Calculated properties

Crystal	Symmetry	System	Method	Dissolution energy of zinc [eV]	Solution energy of Zn referenced to its chemical potential at saturation [eV]	Misfit volume of Zn [Å3]	Solute–vacancy binding energy of zinc [eV]
WMo	Cmmm	dilute Zn solute	r2SCAN meta-GGA	0.81	0.92	-1.6	0.20